Simulation summary

MgI + Cl⁺ + 2e⁻ channel in the electron ionization of gas-phase MgClI | B2GP-PLYP-D3(BJ)//ωB97X-D3(BJ) (remark: not checked against measurements) | minimum energy thermochemically required for the reaction at 0 K: 17.50 eV
gas-phase reaction MoCl(OH)4 → MoCl(OH)3 + OH | a collision-limit estimate on ωB97M-V//PBE0-D3(BJ) (remark: not checked against measurements) | upper bound on log10(k∞/s⁻¹) at 200 °C: -14.9 | upper bound on log10(k∞/s⁻¹) at 300 °C: -9.2 | upper bound on log10(k∞/s⁻¹) at 400 °C: -5.2
AlN(10-10) (clean surface), O atom (in C5H7O2; bonded to C, and to Al of the surface; O-C 1.41 Å, O-surface Al 1.76 Å) of reacted acetylacetone (enol) (split into C5H7O2 (on Al and N) and H (on N)), coverage 1.08 per nm² | HSE06 ΔSCF on r2SCAN+rVV10 geometries (remark: its lab check passed, but had no case like this; other products may be lower) | E_B(O 1s) (adsorbate-free surface E_vac = 0, calibrated to one experimental line): 535.29 eV
ligand-exchange equilibrium [Si(OH)4] + C3H4O4 ⇌ [Si(C3H3O4)(OH)3] + H2O in water, ligand, in any protonation state: malonate | r2SCAN-D4/SMD//B3LYP-D4 with no outer waters (remark: not checked against measurements, and ωB97M-V/SMD's mean absolute error on binding constants is 8.1 log units) | base-10 logarithm of the equilibrium constant at 25 °C: -4.4
gaseous MoCl6⁺, doublet, rearranged, cation of: molybdenum hexachloride | ωB97X-D3(BJ) | Hirshfeld partial charge on molybdenum: 0.69 e | least positive chlorine partial atomic charge (Hirshfeld): 0.00 e | Hirshfeld charge of the most positive chlorine atom: 0.14 e | Hirshfeld spin density on Mo: 0.76 | minimum Hirshfeld atomic spin population ρ_s(Cl): 0.00 | maximum Hirshfeld net spin (α − β) at any one chlorine centre: 0.09
clean (0001) facet of Ru, reaction RuO4 → RuO3* + O* at a full inhibitor layer of acetylacetone (enol) (bound by Hacac → C5H7O2* + ½ H2; 2.5 per nm²), less one molecule per cell,, 1.57 nm² cell | r2SCAN+rVV10 (remark: not checked against measurements) | TS energy relative to separated reactants: -5.17 eV | shift of the transition-state energy by the inhibitor, inhibited less uninhibited surface, each at its best site: 0.09 eV
the reaction CCHCHC* → CHCHC* + C* on Ir(111) precovered with 3.9 O per nm², 1.03 nm² cell | rev-vdW-DF2 (remark: not checked against measurements) | ΔE_rxn (species adsorbed separately): 0.88 eV
HfO2 (No. 29), Va_Hf defect, charge -1, spin 1/2, about C1 symmetry, nucleus: Hf with 7 O at 2.08 to 2.29 Å, 2.97 Å from the atom with the most spin | PBEsol on HSE06 geometries (remark: the state is in doubt; the electron may be partly the host's own) | net unpaired spin inside the atomic Voronoi polyhedron: 0.010 electrons
gaseous TiCp(NH2)2⁻, triplet, anion of: diamido(cyclopentadienyl)titanium | PBE0-D3(BJ)//ωB97X-D3(BJ) (remark: the singlet is spin-contaminated, so the true gap may differ much) | singlet energy relative to the triplet (without ZPE): 0.22 eV
indium and tantalum co-doped Hf0.5Zr0.5O2, monoclinic P21/c polymorph, 6.25% and 6.25% of cation sites respectively, stress-free, one quasi-random Hf14Zr14In2Ta2O64 cell | r2SCAN+rVV10 | monoclinic angle: 99.1 degrees | volume/cation: 34.55 Å³
gas-phase ion-pair formation e⁻ + As(SiMe3)Cl2 → As(SiMe3)Cl⁺ (rearranged) + Cl⁻ + e⁻ | PBE0-D3(BJ)//ωB97X-D3(BJ) (remark: not checked against measurements) | minimum energy thermochemically required for the reaction at 0 K: 7.55 eV
alpha-Al2O3, Zn_Al defect, charge 0, spin 1/2, about C1 symmetry, nucleus: Al with 6 O at 1.85 to 1.96 Å, 1.89 Å from the atom with the most spin | HSE (remark: the sign means little, as η is near 1) | e²qQ/h of ²⁷Al: -2.11 MHz | η_Q: 0.93
monoclinic ZrO2, H_i defect, charge +1, atom: O with 1 H at 0.98 Å, 3 Zr at 2.21 to 2.30 Å and 1 O at 2.61 Å, 1.0 Å from the defect | r²SCAN | net Bader charge on O in the ground state: -1.34 e | change in O Bader charge relative to the perfect crystal: -0.04 e
amorphous Si2N2O with 1.7 NH2, 3.4 OH and 3.4 NH per nm², O atom (in C2H4O; bonded to C, and to Si of the surface) of reacted MeCHO (turned into C2H6NO (with NH2 from the slab, on Si)), coverage 0.85 per nm² | HSE06 ΔSCF on r2SCAN+rVV10 geometries (remark: not checked against measurements; one small patch, and a learned potential made the glass; the surface is metastable, as it has a lower form; other products may be lower) | core-level O 1s binding-energy shift (relative to O bonded to C in gaseous MeCHO): -1.28 eV
intermediate of the gas-phase ligand exchange TiCpCl3 + AlH3 → TiHCpCl2 + AlH2Cl, singlet, with both the old and the new bonds | r2SCAN-D4//ωB97X-D3(BJ) (remark: not checked against measurements) | enthalpy minus the summed enthalpies of the isolated reactants, all at 298 K: -92.2 kJ/mol
gaseous GaCl(OH)⁺, singlet, cation of: chloro(hydroxo)gallium | ωB97X-D3(BJ) | energy of zero-point vibrations: 0.390 eV